With ωB97M-V//ωB97X-D3(BJ), we obtain for gaseous La(iPrCp)2 (name: bis(isopropylcyclopentadienyl)lanthanum) (remark: not checked against measurements; spin-contaminated; not a one-electron transition, so may not be a spectrum's first strong band) a vertical electron affinity of 0.25 eV.
Calculations on interstitial C at the Σ3 (111)[1-10] symmetric tilt grain boundary in CsCl-type RuAl (1.62 solute atoms per nm²) with r²SCAN (remark: the solute's site lies off the boundary plane) yield a d_min(C-Ru) of 1.95 Å, a d_min(C-Al) of 2.00 Å, a Bader charge on the carbon solute of -1.48 e and a change in grain boundary normal expansion with respect to the clean boundary of 0.08 Å.
With RPBE//r²SCAN+rVV10, we obtain for the etch step (*Si)2(*SiH)Si(NH2) + HF(g) → (*Si)2SiF(NH2) + *SiH2 (HF breaking the Si-Si dimer bond) on Si(100)-(2×1), with one NH2 and one H on each dimer, and every NH2 on the same side of the row (1.18 nm² cell) (remark: not checked against measurements) an E_ads of the reactant (negative if bound) of -0.50 eV and a product energy relative to the separated reactants of -0.84 eV.
Calculations on the gas-phase reaction BCl2(NH2) → BCl2 + NH2 with PBE0-D3(BJ) yield a reactant B-N distance to the leaving group of 1.384 Å, a Wiberg-Mayer bond order to the leaving group (total) of 1.33, a relaxed force constant of the breaking bond of 688 N/m, a Bader fragment charge of the leaving ligand before dissociation of -0.70 e and a bond snapping energy (electronic, unrelaxed fragments) of 588 kJ mol⁻¹.
With r²SCAN ΔSCF on HSE06 geometries, we obtain for an O atom (bonded to 1 H at 0.97 Å, 1 Zn at 2.21 Å and 2 In at 2.25 to 2.27 Å; bonded to the added H; 1.8 Å into the amorphous InGaZnO4 from the interface) at an O vacancy with added H (charge +2; spin moment 1 μB; 1.4 Å into the amorphous InGaZnO4 from the interface) in a stack of amorphous SiO2 on amorphous InGaZnO4 (remark: atoms' shifts narrowly missed their lab check; one small model of the interface; the mean of any spin-split line; includes a wider rearrangement of the stack; atoms move off their sites; the passivant doesn't stay bonded at the defect) an O 1s binding energy shift with respect to the same atom without the defect of 2.21 eV.
With r²SCAN, we obtain for the P-O pair (P_Si–O_i) in beta-silicon nitride [P63/m, No. 176] (q = -1) (remark: such values missed their lab check) a N 1s XPS binding energy shift from the pristine host (initial-state approximation, one atom 3.9 Å away from the defect center) of -0.56 eV, a Si 2p XPS binding energy shift from the pristine host (initial-state approximation, one atom 4.0 Å away from the defect center) of -1.40 eV, a N 1s XPS binding energy shift from the pristine host (initial-state approximation, one atom 4.0 Å away from the defect center) of -0.72 eV, a Si 2p XPS binding energy shift from the pristine host (initial-state approximation, one atom 4.2 Å away from the defect center) of -1.42 eV, a N 1s XPS binding energy shift from the pristine host (initial-state approximation, one atom 4.4 Å away from the defect center) of -0.67 eV and a ΔE_B(N 1s) relative to the perfect crystal (initial state, mean of 2 atoms 5.3 Å from the defect centre) of -0.71 eV.
With CCSD(T)//ωB97X-D3(BJ), we obtain for the gas-phase electron-impact dissociative ionization CHFBrI + e⁻ → F⁺ + CHBrI + 2e⁻ a 0 K thermochemical limit for the reaction of 21.80 eV.
Calculations on Se at the C position in 3C-silicon carbide (+1 charge state with 1 unpaired e⁻, excluding scattering by free carriers) with r²SCAN + T-matrix and Boltzmann transport (remark: this method missed its lab check on dopants that give free carriers; the defect's scattering is probably a little low; leaves out scattering by the defect's spin or reorientation; may not be converged in the phonon mesh; sensitive to a small gap between the defect's levels) yield a defect density required to reduce the lattice thermal conductivity by 10% at 300 K of 2.5e+18 per cm³ and a defect density required to reduce the lattice thermal conductivity by 50% at 300 K of 6.4e+19 per cm³.
Calculations on the band of the symmetric N-H stretch of weakly hydrogen-bonded NH2 bonded to Ga (6 modes per cell) on GaN(0001) slab with its topmost Ga atoms present as 75% Ga–NH2 and 25% Ga–NH3 (supercell cross-section 1.0 nm²) with GGA-PBEsol (remark: not checked against measurements; the slab has an unscreened polarization field) yield an infrared intensity I_⊥ (per cell, field perpendicular to the surface plane) of 0.6 km/mol.
Calculations on the reaction O-H* + Hf(MeCp)2Me2 → O-Hf(MeCp)Me2* + MeCpH (Hf(MeCp)2Me2 = dimethylbis(methylcyclopentadienyl)hafnium) on methylated amorphous SiO2 with 2.8 Si-CH3/nm² and 1.4 OH/nm² (model of SiOCH) (lateral cell area 1.45 nm², under 10 Pa of gas) with transition-state theory on r²SCAN+rVV10 (remark: this method missed its lab check on sticking probabilities; one patch of a glass that a learned potential made; the slab may have a lower form; with estimated vibrations) yield a log10 of the net turnover frequency in s⁻¹ at 150 °C, neglecting competing reactions of -8.5, a log10 of the net turnover frequency in s⁻¹ at 250 °C, neglecting competing reactions of -7.4, a log10 of the net turnover frequency in s⁻¹ at 350 °C, neglecting competing reactions of -6.6 and a log10 of the net turnover frequency in s⁻¹ at 450 °C, neglecting competing reactions of -6.0.
With r²SCAN with a full core hole, we obtain for an O atom (neighbours Zn at 1.95 Å (which has 4 O), Zn at 1.99 Å (5 O), Zn at 2.07 Å (4 O), In at 2.08 Å (5 O)) in am-InGaZnO4 (melt-quench model no. 5, without defects, 1 eV smearing, energy calibration from the experimental ZnO peak position) (remark: not checked against measurements; a learned potential made the glass) an O K-edge XANES peak height (absolute cross section, peak 1 of 3) of 1.02 Mb, a σ_abs at O K-edge peak 2 of 3 of 0.90 Mb and a σ_abs at the 3rd of 3 O K-edge peaks of 0.53 Mb.
With r²SCAN, we obtain for the F dopant at the O site of amorphous Ga-Zn-O with cation ratio Ga:Zn = 5:1 (charge: +1, species: fluoride, F neighbors: Ga 1.93 Å, Ga 2.17 Å, Ga 2.20 Å) (remark: a learned potential made the glass) a maximum harmonic wavenumber ν̃_max of the defect atoms, host held fixed of 399 cm^-1 and a Bader effective charge of that F of -0.79 e.
Calculations on gaseous Li(O2CH) (name: (formato)lithium) with ωB97M-V//ωB97X-D3(BJ) yield an E(cation, rearranged minimum) − E(cation, neutral geometry) of -1.12 eV.
Calculations on the reaction Ti(CH3CH(CH3)O)3(NH3)* → Ti(CH3CH(CH3)O)2(NH3)* + CH3CH(CH3)O* on N/Ti-terminated TiN(100) with RPBE//rev-vdW-DF2 yield a forward barrier E_a,fwd, referenced to the adsorbed reactant of 1.23 eV.
With r²SCAN, we obtain for Mo at the Σ5 symmetric tilt grain boundary on the (210) plane with [001] tilt axis in fcc Rh (Rh substitutional site, 1.8 Å off the boundary plane, 1 solute/0.81 nm²) (remark: this method missed its lab check) a ΔE_seg (bulk Rh substitutional reference, negative = exothermic segregation) of 0.11 eV.
Calculations on an O atom (bonded to 2 In and 1 Zn; to 3 In and 1 Zn without the defect; 2.79 Å from the defect) at an O vacancy (charge 0; the missing O was bonded to 1 In, 2 Ga and 1 Zn; nearest metals Ga at 1.5 Å, In at 1.9 Å, Zn at 2.0 Å, Ga at 2.4 Å and In at 3.2 Å) in amorphous indium gallium zinc oxide with an atomic ratio of In:Ga:Zn = 2:1:3 with r²SCAN (remark: not checked against measurements; a learned potential made the glass; with the core hole its sign may differ) yield an initial-state O 1s core-level binding energy shift relative to the O average in the defect-free film of 0.18 eV and an O 1s BE shift (initial state only, same atom, defective minus pristine) of -0.01 eV.
Calculations on SiHF(ads) → SiF(ads) + H(ads) on Ni-terminated δ-Ni2Si(100) (axes b < a < c) with RPBE//rev-vdW-DF2 (remark: not checked against measurements) yield a reaction energy relative to isolated adsorbed species, without coadsorbate interactions of -0.06 eV.
With rev-vdW-DF2, we obtain for Mo(110) with adsorbed CO2 a change in zero-point energy upon adsorption of -0.02 eV, a q_ads (Bader) of -1.47 e, a work function change upon adsorption at one adsorbate per 1.12 nm² of 0.22 eV and a highest adsorbate normal-mode frequency (harmonic approximation) of 1035 cm^-1.
Calculations on an O atom (of a hydroxyl; neighbours Zn at 1.99 Å (which has 4 O), Zn at 2.01 Å (4 O), Zn at 2.02 Å (4 O); H at 0.995 Å; 1.0 Å from the defect) at interstitial H (charge +1; as a hydroxyl; nearest metals Zn at 2.5 Å, Zn at 2.5 Å, Zn at 2.5 Å, Zn at 2.6 Å and Zn at 2.7 Å) in amorphous ternary oxide containing indium and zinc in a mole ratio of 1 to 3 with LAK ΔSCF on r²SCAN geometries (remark: a learned potential made the glass; without the cell's charged background, about 0.2 eV higher per unit of positive charge) yield an oxygen 1s core-level binding energy minus its mean value in the film without defects of 1.81 eV.
Calculations on gaseous ReF2⁻ (quintet, anion of: rhenium difluoride) with ωB97X-D3(BJ) yield a ZPE correction of 0.085 eV.
With LDA, we obtain for antipolar orthorhombic (Pbca) Hf0.5Zr0.5O2 with Sc on 12.5% of the cation sites and compensating vacancies on 3.12% of the O sites (stress-free, one quasi-random Hf14Zr14Sc4O62 cell) (remark: not checked against measurements) an energy relative to the polar o-phase (Pca2_1) of -2.5 meV per formula unit.
With r²SCAN with semicore states, we obtain for a Ga atom (bonded to 4 O at 1.82 to 1.91 Å) in amorphous indium gallium zinc oxide with an atomic ratio of In:Ga:Zn = 1:1:2 (quenched structure 2, no defects) (remark: such values missed their lab check; a learned potential made the glass; the sign means little, as η is near 1) a gallium-71 quadrupolar coupling C_Q of -14.5 MHz.
Calculations on slip by 1/2[1-10] on the (111) plane in boron nitride [F-43m, No. 216] (shuffle set, 3% tensile strain normal to the slip plane, including work against the constant normal stress) with LDA on r²SCAN geometries (remark: not checked against measurements; the crystal is soft or unstable, so it depends on the cell's height) yield an unstable stacking fault energy γ_usf with relaxation only normal to the slip plane of 6458 mJ/m².
With HSE06, we obtain for a N interstitial defect in cubic diamond (carbon) a nearest-neighbor N-C distance (charge state +1) of 1.25 Å, a nearest-neighbor N-C distance (charge state 0) of 1.27 Å and a nearest-neighbor N-C distance (charge state -1) of 1.27 Å.